α-cristobalite SiO2(101) with 4.9 single silanols per nm², N atom (in C7H12HfN; bonded to 2 C and Hf; accepting an H bond from O) of the adsorbed product of the step O-Hf(C5H5)(NMe2)2* + H2 → O-HfH(C5H5)(NMe2)* + HNMe2 (earlier: HfCp(NMe2)3 binds at O-H and loses NMe2 as HNMe2), coverage 0.61 per nm² by HSE06 ΔSCF on r2SCAN+rVV10 geometries (remark: not checked against measurements; the product may have lower forms) → shift in N 1s core-electron binding energy (CEBE) from N coordinated to 2 C and one Hf in an isolated HfCp(NMe2)3 molecule 0.79 eV
β-Si₃N₄, Hᵢ-V_{N} pair, charge -2, on the N site with 3 Si at 1.73 to 1.74 Å, atom: N with 3 Si at 1.69 to 1.95 Å, 2.5 Å from the defect by HSE06 ΔSCF on r2SCAN geometries (remark: such values missed their lab check) → N 1s binding energy shift with respect to the corresponding site in the pristine bulk -2.12 eV, N 1s BE shift referenced to the mean over N sites in the pristine host -2.02 eV
hydroxylated monoclinic HfO2(-111), with 2.3 terminal OH and 2.3 bridging OH per nm², N atom (in C9H17HfN2O3; bonded to 2 C and Hf, and to Hf of the surface; one of 2 alike) of the adsorbed product of the step O-Hf(C5H5)(NMe2)2* + O3 → O-Hf(NMe2)2(C5H5O3)* (earlier: HfCp(NMe2)3 binds at O-H and loses NMe2 as HNMe2), coverage 0.76 per nm² by HSE06 ΔSCF on r2SCAN+rVV10 geometries (remark: not checked against measurements; the product may have lower forms) → shift in N 1s core-electron binding energy (CEBE) from N coordinated to 2 C and one Hf in an isolated HfCp(NMe2)3 molecule 0.18 eV
Ru(0001), with a quarter layer of O in hcp hollows (2×2), N atom (bonded to 2 H and C, and to Ru of the surface; donating an H bond to O) of intact adsorbed aniline, coverage 0.99 per nm² by RPBE ΔSCF on r2SCAN+rVV10 geometries (remark: not checked against measurements) → core-level N 1s binding-energy shift (relative to N bonded to 2 H and C in gaseous aniline, after adding the adsorbate-free surface's work function) -0.22 eV
Si, N_{Si}-As_{Si} pair, charge 0, atom: N with 3 Si at 1.83 Å, part of the defect by HSE06 ΔSCF on r2SCAN geometries (remark: such values missed their lab check; one k-point can split like atoms by about 0.3 eV) → ΔEB(N 1s) relative to N_Si (q = -1) 0.44 eV